Relaxed structures from a DFT study of interstitial Ni at the 90° Shockley partial in Ge (Fd-3m)

They can include metastable forms and reference structures, such as a clean host or a free molecule. Learned potentials proposed many of the starting structures, and made any amorphous part.

The defect in the dipole's cell (Ge576Ni), relaxed in r2SCAN:
577
Lattice="19.6782 -19.7375 0.0104 21.9969 19.7375 -0.0297 0 0 16.0607" pbc="T T T"
Ge 20.513 -16.86 0.02
Ge 22.793 -16.023 0.016
Ge 15.742 -13.564 0.013
Ge 22.698 -13.565 0.009
Ge 18.06 -12.739 0.015
Ge 24.975 -12.7 0.005
Ge 11.009 -10.3 0.011
Ge 18.022 -10.272 0.008
Ge 24.941 -10.26 0
Ge 20.342 -9.454 0.005
Ge 20.368 -6.991 0.003
Ge 8.612 -6.151 0.007
Ge 15.729 -6.162 -0.001
Ge 22.69 -6.169 -0.003
Ge 29.558 -6.233 0.009
Ge 29.558 -3.798 0.014
Ge 36.288 -3.756 0.019
Ge 8.529 -3.674 -0.002
Ge 15.829 -3.691 -0.001
Ge 22.789 -3.708 -0.007
Ge 3.833 -2.884 0.023
Ge 18.2 -2.88 -0.004
Ge 18.515 -0.426 0.002
Ge 38.284 -0.435 0.015
Ge 1.149 0.413 0.038
Ge 7.678 2.915 -0.005
Ge 21.151 2.868 -0.007
Ge 35.529 2.857 -0.005
Ge 14.36 3.021 0.014
Ge 23.5 3.694 -0.011
Ge 37.844 3.706 -0.002
Ge 16.661 3.77 -0.001
Ge 30.658 6.076 -0.005
Ge 16.72 6.208 0.003
Ge 23.61 6.156 -0.009
Ge 33.006 6.931 -0.016
Ge 19.026 7.01 -0.005
Ge 25.954 6.961 -0.009
Ge 25.983 9.432 -0.008
Ge 12.158 9.463 -0.016
Ge 19.045 9.459 0.002
Ge 28.317 10.248 0.002
Ge 14.452 10.272 0.022
Ge 21.351 10.279 -0.008
Ge 21.315 12.736 -0.005
Ge 28.291 12.729 -0.006
Ge 16.703 13.537 0.004
Ge 23.621 13.558 -0.009
Ge 23.526 16.018 -0.006
Ge 18.877 16.839 0.01
Ge 31.825 -2.927 0.147
Ge 3.51 -0.419 0.085
Ge 7.955 0.445 0.072
Ge 14.418 12.71 0.059
Ge 13.923 0.643 0.271
Ge 31.826 -0.471 0.539
Ge 11.605 0.65 1.304
Ge 11.045 3.003 1.84
Ge 12.196 -6.089 1.942
Ge 12.231 -3.582 1.874
Ge 28.951 -0.551 1.919
Ge 34.849 -0.53 1.937
Ge 24.33 0.395 1.92
Ge 8.72 7.069 1.936
Ge 17.058 -16.855 2.034
Ge 19.351 -16.019 2.029
Ge 19.24 -13.561 2.02
Ge 26.128 -13.528 1.998
Ge 14.53 -12.785 2.024
Ge 21.541 -12.737 2.015
Ge 14.51 -10.292 2.01
Ge 21.5 -10.281 2.01
Ge 28.378 -10.245 1.979
Ge 16.847 -9.461 2.019
Ge 30.693 -9.49 2.001
Ge 9.839 -9.446 2.021
Ge 23.801 -9.448 2.009
Ge 30.68 -7.068 2.009
Ge 16.874 -6.982 2.019
Ge 23.82 -7 2.005
Ge 9.843 -6.934 2.01
Ge 19.217 -6.17 2.014
Ge 26.126 -6.186 1.997
Ge 5.035 -3.696 2.037
Ge 19.32 -3.702 2.015
Ge 26.195 -3.739 1.992
Ge 28.497 -2.959 2.026
Ge 35.174 -2.96 2.05
Ge 21.667 -2.878 2.001
Ge 7.357 -2.832 2.044
Ge 14.674 -2.819 1.984
Ge 21.959 -0.423 1.98
Ge 17.488 0.424 2.032
Ge 39.398 0.42 2.008
Ge 31.753 2.709 1.998
Ge 24.661 2.847 1.98
Ge 4.271 2.883 2.018
Ge 17.718 2.883 2.01
Ge 27.062 3.622 1.968
Ge 34.206 3.566 1.989
Ge 20.04 3.705 2.003
Ge 6.515 3.767 1.98
Ge 13.274 3.9 1.994
Ge 27.132 6.107 1.982
Ge 34.187 6.084 1.994
Ge 20.145 6.163 2.002
Ge 13.3 6.306 2.007
Ge 29.495 6.9 2.02
Ge 15.607 7.045 2.01
Ge 22.467 6.989 1.997
Ge 29.511 9.411 2.005
Ge 15.607 9.475 2.023
Ge 22.499 9.451 2.002
Ge 17.901 10.289 2.008
Ge 24.822 10.271 1.998
Ge 17.861 12.734 2.012
Ge 24.796 12.739 2.002
Ge 20.153 13.552 2.004
Ge 27.117 13.571 2.001
Ge 20.056 16.001 2.003
Ge 22.335 16.844 1.998
Ge 22.039 19.308 2.001
Ge 32.952 -6.218 2.085
Ge 15.175 -0.386 2.081
Ge 4.678 0.431 2.094
Ge 32.893 -3.772 2.16
Ge 7.091 -0.36 2.198
Ni 30.982 0.43 2.402
Ge 33.059 0.778 3.222
Ge 11.74 -0.358 3.606
Ge 11.128 -2.768 3.909
Ge 27.707 0.328 3.87
Ge 36.04 0.351 3.937
Ge 9.89 3.855 3.861
Ge 9.876 6.279 3.92
Ge 20.522 -16.855 4.038
Ge 22.799 -16.014 4.035
Ge 15.746 -13.585 4.027
Ge 22.695 -13.563 4.024
Ge 18.062 -12.749 4.027
Ge 24.982 -12.731 4.016
Ge 11.005 -10.313 4.024
Ge 18.026 -10.283 4.021
Ge 24.938 -10.288 4.012
Ge 20.345 -9.462 4.018
Ge 27.23 -9.468 3.995
Ge 13.334 -9.436 4.008
Ge 20.372 -7 4.015
Ge 27.227 -7.04 4.004
Ge 13.348 -6.93 3.985
Ge 29.538 -6.309 4.014
Ge 22.69 -6.171 4.012
Ge 8.681 -6.064 4.029
Ge 15.71 -6.134 4.024
Ge 29.555 -3.905 4.015
Ge 15.783 -3.651 4.031
Ge 22.789 -3.714 4.006
Ge 8.669 -3.541 4.024
Ge 3.802 -2.893 4.035
Ge 18.176 -2.864 4.024
Ge 25.107 -2.889 3.998
Ge 38.369 -0.451 4.036
Ge 3.484 -0.427 4.042
Ge 25.367 -0.438 3.951
Ge 1.158 0.419 4.024
Ge 20.866 0.414 4.023
Ge 28.173 2.765 4.003
Ge 35.514 2.806 3.985
Ge 14.295 2.909 3.977
Ge 21.164 2.869 4.005
Ge 7.626 3.015 4.015
Ge 16.605 3.716 4.012
Ge 23.515 3.69 3.988
Ge 37.835 3.684 4.006
Ge 30.656 6.027 4.041
Ge 16.697 6.171 4.015
Ge 23.622 6.158 3.997
Ge 33 6.912 4.007
Ge 19.008 6.987 4.007
Ge 25.97 6.965 3.988
Ge 12.163 7.076 4.011
Ge 19.034 9.44 4.01
Ge 26.002 9.446 3.997
Ge 12.154 9.496 4.019
Ge 14.46 10.275 4.03
Ge 21.34 10.267 4.01
Ge 28.341 10.28 4.003
Ge 21.306 12.724 4.013
Ge 28.338 12.78 4.002
Ge 16.719 13.543 4.028
Ge 23.609 13.548 4.007
Ge 23.505 16.006 4.008
Ge 18.925 16.828 4.022
Ge 36.331 -3.75 4.055
Ge 18.494 -0.409 4.08
Ge 14.034 0.446 4.059
Ge 30.629 3.482 4.075
Ge 14.438 12.706 4.058
Ge 31.763 -2.951 4.194
Ge 8.054 0.626 4.301
Ge 31.128 -0.587 4.63
Ge 10.362 0.639 5.343
Ge 28.861 -0.656 5.764
Ge 10.926 2.982 5.869
Ge 19.345 -16.026 6.05
Ge 19.236 -13.567 6.039
Ge 26.127 -13.513 6.039
Ge 14.558 -12.748 6.028
Ge 21.538 -12.743 6.035
Ge 14.528 -10.27 6.013
Ge 21.494 -10.287 6.029
Ge 28.385 -10.258 5.998
Ge 9.836 -9.455 6.032
Ge 16.86 -9.451 6.025
Ge 23.796 -9.461 6.02
Ge 30.686 -9.46 6.034
Ge 16.887 -6.981 6.02
Ge 23.81 -7.014 6.02
Ge 30.68 -7.039 6.041
Ge 9.841 -6.947 6.032
Ge 19.228 -6.169 6.021
Ge 26.114 -6.21 6.012
Ge 12.188 -6.097 6.008
Ge 26.167 -3.775 6.01
Ge 5.016 -3.718 6.032
Ge 19.334 -3.707 6.018
Ge 12.217 -3.592 5.983
Ge 28.474 -3.04 6.003
Ge 21.68 -2.877 6.014
Ge 35.174 -2.914 6.045
Ge 7.317 -2.828 6.021
Ge 21.985 -0.425 6.017
Ge 34.933 -0.445 5.967
Ge 24.324 0.412 5.983
Ge 39.455 0.423 6.036
Ge 4.276 2.895 6.033
Ge 17.703 2.877 6.023
Ge 24.637 2.864 6.003
Ge 34.323 3.649 6.017
Ge 13.235 3.745 5.994
Ge 20.036 3.698 6.01
Ge 27.016 3.659 5.988
Ge 6.525 3.789 6.044
Ge 27.115 6.132 6.002
Ge 34.238 6.126 6.008
Ge 13.269 6.191 6.002
Ge 20.141 6.161 6.014
Ge 29.474 6.927 6.02
Ge 8.735 7.047 5.955
Ge 15.572 7.003 6.02
Ge 22.468 6.978 6.007
Ge 15.589 9.447 6.035
Ge 22.498 9.441 6.014
Ge 29.501 9.425 6.011
Ge 17.894 10.255 6.019
Ge 24.822 10.256 6.008
Ge 17.866 12.699 6.021
Ge 24.789 12.724 6.011
Ge 20.154 13.544 6.026
Ge 27.107 13.552 6.009
Ge 20.067 15.997 6.032
Ge 22.348 16.844 6.024
Ge 22.107 19.317 6.033
Ge 17.048 -16.861 6.052
Ge 32.974 -6.247 6.082
Ge 32.944 -3.823 6.129
Ge 14.628 -2.817 6.064
Ge 6.808 -0.389 6.13
Ge 4.505 0.427 6.077
Ge 17.315 0.431 6.09
Ge 32.01 2.752 6.092
Ge 14.891 -0.347 6.199
Ge 32.595 0.322 6.39
Ge 10.229 -0.392 7.62
Ge 27.906 0.34 7.846
Ge 10.849 -2.807 7.916
Ge 25.491 -0.438 7.948
Ge 9.893 3.84 7.91
Ge 15.74 -13.57 8.044
Ge 22.703 -13.561 8.043
Ge 18.058 -12.74 8.046
Ge 24.98 -12.695 8.037
Ge 11.008 -10.308 8.04
Ge 18.022 -10.273 8.039
Ge 24.949 -10.253 8.031
Ge 13.343 -9.461 8.022
Ge 20.343 -9.453 8.036
Ge 27.249 -9.434 8.005
Ge 13.374 -6.972 7.999
Ge 20.369 -6.99 8.034
Ge 27.266 -6.995 8.019
Ge 8.61 -6.151 8.037
Ge 15.728 -6.163 8.029
Ge 22.693 -6.167 8.029
Ge 29.574 -6.195 8.043
Ge 29.608 -3.75 8.049
Ge 36.321 -3.794 8.027
Ge 8.526 -3.673 8.029
Ge 15.828 -3.692 8.029
Ge 22.794 -3.705 8.027
Ge 18.199 -2.879 8.026
Ge 25.125 -2.883 8.015
Ge 18.519 -0.426 8.03
Ge 38.351 -0.439 8.02
Ge 20.855 0.416 8.005
Ge 36.042 0.375 7.965
Ge 28.204 2.802 7.966
Ge 35.533 2.815 8.033
Ge 7.678 2.914 8.027
Ge 21.151 2.869 8.022
Ge 14.359 3.02 8.042
Ge 30.625 3.563 8.016
Ge 23.5 3.693 8.013
Ge 37.837 3.702 8.034
Ge 16.659 3.774 8.027
Ge 30.653 6.068 8.019
Ge 16.718 6.213 8.031
Ge 23.611 6.155 8.019
Ge 9.867 6.262 7.963
Ge 33 6.923 8.009
Ge 12.166 7.037 8.005
Ge 19.026 7.011 8.024
Ge 25.955 6.959 8.015
Ge 25.983 9.43 8.02
Ge 12.159 9.458 8.013
Ge 19.044 9.459 8.031
Ge 28.317 10.243 8.024
Ge 14.456 10.262 8.048
Ge 21.351 10.275 8.025
Ge 21.316 12.73 8.033
Ge 28.29 12.725 8.02
Ge 16.718 13.51 8.024
Ge 23.622 13.554 8.025
Ge 23.526 16.014 8.032
Ge 18.896 16.83 8.03
Ge 20.523 -16.858 8.061
Ge 22.8 -16.019 8.052
Ge 3.832 -2.886 8.06
Ge 3.523 -0.42 8.136
Ge 1.172 0.416 8.105
Ge 7.951 0.444 8.105
Ge 14.428 12.696 8.081
Ge 31.918 -2.981 8.178
Ge 13.923 0.642 8.3
Ge 32.495 -0.642 8.702
Ge 11.605 0.649 9.333
Ge 34.786 -0.63 9.794
Ge 12.231 -3.581 9.903
Ge 11.046 3.002 9.87
Ge 26.128 -13.53 10.029
Ge 14.506 -12.801 10.048
Ge 21.54 -12.735 10.046
Ge 14.501 -10.304 10.039
Ge 21.502 -10.278 10.04
Ge 28.376 -10.251 10.009
Ge 16.839 -9.468 10.048
Ge 30.689 -9.497 10.028
Ge 9.838 -9.444 10.047
Ge 23.805 -9.443 10.039
Ge 30.679 -7.08 10.034
Ge 16.871 -6.987 10.049
Ge 23.828 -6.991 10.035
Ge 9.843 -6.934 10.038
Ge 19.214 -6.172 10.043
Ge 26.138 -6.173 10.026
Ge 12.195 -6.087 9.971
Ge 19.318 -3.704 10.045
Ge 26.224 -3.721 10.025
Ge 21.665 -2.878 10.031
Ge 14.674 -2.817 10.013
Ge 28.783 -0.458 9.968
Ge 21.951 -0.422 10.013
Ge 24.32 0.403 9.958
Ge 17.717 2.885 10.039
Ge 24.653 2.854 10.011
Ge 34.173 3.524 10.022
Ge 27.049 3.637 10.001
Ge 20.04 3.707 10.033
Ge 6.518 3.765 10.013
Ge 13.275 3.898 10.024
Ge 34.161 6.046 10.016
Ge 27.128 6.118 10.014
Ge 20.144 6.165 10.033
Ge 13.301 6.304 10.036
Ge 29.49 6.913 10.041
Ge 15.607 7.045 10.042
Ge 22.468 6.988 10.029
Ge 8.719 7.065 9.966
Ge 22.499 9.449 10.035
Ge 29.507 9.417 10.03
Ge 17.901 10.285 10.042
Ge 24.823 10.267 10.029
Ge 17.859 12.729 10.048
Ge 24.796 12.735 10.035
Ge 20.149 13.554 10.04
Ge 27.117 13.567 10.032
Ge 20.046 16.005 10.04
Ge 22.328 16.841 10.035
Ge 17.053 -16.859 10.062
Ge 19.347 -16.02 10.063
Ge 19.239 -13.562 10.051
Ge 32.965 -6.282 10.129
Ge 5.035 -3.7 10.071
Ge 35.216 -3.02 10.055
Ge 28.537 -2.92 10.06
Ge 7.356 -2.834 10.077
Ge 15.176 -0.385 10.108
Ge 4.685 0.43 10.139
Ge 17.489 0.427 10.06
Ge 39.365 0.413 10.055
Ge 31.705 2.759 10.1
Ge 4.276 2.881 10.053
Ge 15.606 9.475 10.057
Ge 22.018 19.304 10.053
Ge 32.95 -3.862 10.183
Ge 7.095 -0.361 10.236
Ge 31.076 0.356 10.395
Ge 11.743 -0.359 11.636
Ge 11.129 -2.768 11.939
Ge 35.743 0.349 11.909
Ge 9.893 3.853 11.892
Ge 9.876 6.276 11.95
Ge 24.979 -12.733 12.046
Ge 18.02 -10.288 12.05
Ge 24.937 -10.289 12.042
Ge 20.341 -9.464 12.047
Ge 27.229 -9.47 12.023
Ge 13.334 -9.433 12.036
Ge 20.37 -7.002 12.044
Ge 27.226 -7.043 12.033
Ge 13.349 -6.928 12.013
Ge 29.536 -6.314 12.035
Ge 22.689 -6.171 12.04
Ge 29.556 -3.909 12.044
Ge 22.789 -3.713 12.034
Ge 25.109 -2.89 12.025
Ge 25.335 -0.432 12
Ge 38.164 -0.439 12.007
Ge 27.651 0.368 11.954
Ge 28.156 2.801 12.047
Ge 35.489 2.823 12.008
Ge 14.295 2.909 12.008
Ge 21.162 2.87 12.037
Ge 7.629 3.012 12.046
Ge 16.606 3.716 12.043
Ge 23.514 3.692 12.023
Ge 37.813 3.68 12.025
Ge 16.698 6.172 12.047
Ge 23.622 6.159 12.03
Ge 32.997 6.922 12.03
Ge 19.008 6.989 12.041
Ge 25.97 6.966 12.025
Ge 12.163 7.07 12.041
Ge 19.032 9.443 12.047
Ge 26.003 9.447 12.031
Ge 12.153 9.489 12.047
Ge 21.338 10.268 12.043
Ge 28.342 10.281 12.034
Ge 21.301 12.726 12.048
Ge 28.339 12.779 12.034
Ge 23.606 13.547 12.04
Ge 23.499 16.005 12.042
Ge 18.889 16.847 12.049
Ge 20.519 -16.858 12.069
Ge 22.797 -16.016 12.066
Ge 15.729 -13.588 12.051
Ge 22.693 -13.565 12.054
Ge 18.05 -12.755 12.054
Ge 11.006 -10.307 12.051
Ge 8.682 -6.064 12.058
Ge 15.71 -6.133 12.054
Ge 36.318 -3.765 12.095
Ge 15.782 -3.65 12.06
Ge 8.671 -3.542 12.054
Ge 3.798 -2.896 12.068
Ge 18.174 -2.864 12.053
Ge 3.473 -0.43 12.08
Ge 18.49 -0.409 12.11
Ge 1.139 0.415 12.067
Ge 14.036 0.446 12.089
Ge 20.861 0.415 12.056
Ge 30.595 3.584 12.122
Ge 30.641 6.082 12.084
Ge 14.46 10.259 12.076
Ge 14.436 12.685 12.115
Ge 16.71 13.53 12.068
Ge 31.781 -3.001 12.19
Ge 8.062 0.624 12.334
Ge 31.198 -0.65 12.68
Ge 10.368 0.64 13.375
Ge 28.898 -0.659 13.768
Ge 10.928 2.983 13.901
Ge 14.528 -10.266 14.042
Ge 28.383 -10.261 14.026
Ge 23.792 -9.464 14.048
Ge 16.887 -6.98 14.049
Ge 23.806 -7.017 14.049
Ge 26.11 -6.211 14.039
Ge 12.19 -6.096 14.038
Ge 26.162 -3.775 14.038
Ge 19.332 -3.708 14.047
Ge 12.219 -3.591 14.013
Ge 28.465 -3.04 14.023
Ge 21.677 -2.878 14.043
Ge 34.841 -0.451 14.037
Ge 24.307 0.412 14.033
Ge 39.32 0.403 14.025
Ge 24.633 2.863 14.041
Ge 13.236 3.745 14.026
Ge 20.036 3.698 14.043
Ge 27.012 3.661 14.044
Ge 34.312 3.676 14.038
Ge 27.113 6.135 14.044
Ge 34.232 6.148 14.035
Ge 13.269 6.192 14.034
Ge 20.142 6.16 14.046
Ge 8.734 7.044 13.983
Ge 22.468 6.979 14.04
Ge 22.499 9.441 14.045
Ge 24.822 10.257 14.041
Ge 24.79 12.725 14.042
Ge 27.109 13.551 14.04
Ge 22.022 19.313 14.043
Ge 17.024 -16.867 14.07
Ge 19.327 -16.035 14.071
Ge 19.226 -13.574 14.066
Ge 26.126 -13.515 14.067
Ge 14.557 -12.744 14.057
Ge 21.53 -12.749 14.063
Ge 21.489 -10.291 14.058
Ge 9.837 -9.451 14.061
Ge 30.684 -9.468 14.061
Ge 16.86 -9.45 14.054
Ge 30.672 -7.047 14.066
Ge 9.843 -6.945 14.062
Ge 19.227 -6.17 14.05
Ge 32.958 -6.238 14.128
Ge 5.019 -3.72 14.061
Ge 35.14 -2.914 14.081
Ge 7.319 -2.83 14.05
Ge 14.629 -2.816 14.095
Ge 21.974 -0.425 14.053
Ge 4.511 0.427 14.102
Ge 17.314 0.431 14.121
Ge 31.986 2.815 14.083
Ge 4.277 2.894 14.061
Ge 17.703 2.876 14.054
Ge 6.526 3.788 14.073
Ge 15.574 6.999 14.057
Ge 29.466 6.95 14.066
Ge 15.59 9.441 14.077
Ge 29.498 9.44 14.052
Ge 17.89 10.261 14.057
Ge 17.857 12.708 14.065
Ge 20.142 13.558 14.055
Ge 20.045 16.017 14.061
Ge 22.332 16.847 14.054
Ge 32.907 -3.802 14.182
Ge 6.812 -0.39 14.159
Ge 14.89 -0.347 14.23
Ge 32.543 0.406 14.39
Ge 10.232 -0.392 15.651
Ge 10.851 -2.807 15.946
Ge 27.95 0.28 15.905
Ge 9.893 3.842 15.94
Ge 27.242 -9.445 16.034
Ge 13.376 -6.969 16.029
Ge 27.247 -7.009 16.048
Ge 25.115 -2.883 16.042
Ge 25.51 -0.441 15.973
Ge 20.849 0.415 16.04
Ge 35.958 0.41 16.021
Ge 28.212 2.759 16.003
Ge 30.621 3.565 16.021
Ge 9.867 6.265 15.994
Ge 12.165 7.04 16.036
Ge 13.347 -9.459 16.053
